Computed values

compound, system, functional, result
gaseous GaCl2(Me-amd)⁻, "doublet, rearranged, anion of: dichloro(N,N'-dimethylacetamidinato)gallium", ωB97X-D3(BJ), shortest Ga–Cl distance 2.264 Å; shortest Ga–N distance 1.950 Å
gaseous GaCl2(OSiH3), -, PBE0-D3(BJ), "closest Ga-Cl separation between the central atom and its ligands 2.098 Å; maximum centre–ligand Ga–Cl bond distance 2.109 Å; Ga-O bond distance, center to ligand 1.747 Å; intrinsic atomic orbital charge on the central Ga 1.00 e; central-atom Ga charge from Bader charge analysis 1.73 e"
gaseous GaCl2(OMe), name: dichloro(methoxo)gallium, ωB97X-D3(BJ), minimum center–ligand bond length r(Ga–Cl) 2.107 Å; maximum Ga–Cl distance (central atom to ligand) 2.120 Å; distance between the gallium and oxygen atoms 1.757 Å; angle between two Ga–Cl bonds 120 °; minimum Cl-Ga-O angle 119 °; maximum Cl-Ga-O angle 120 °
gaseous GaCl2(OH), name: dichloro(hydroxo)gallium, ωB97X-D3(BJ), minimum center–ligand bond length r(Ga–Cl) 2.106 Å; maximum Ga–Cl distance (central atom to ligand) 2.120 Å; distance between the gallium and oxygen atoms 1.766 Å; angle between two Ga–Cl bonds 121 °; minimum Cl-Ga-O angle 119 °; maximum Cl-Ga-O angle 121 °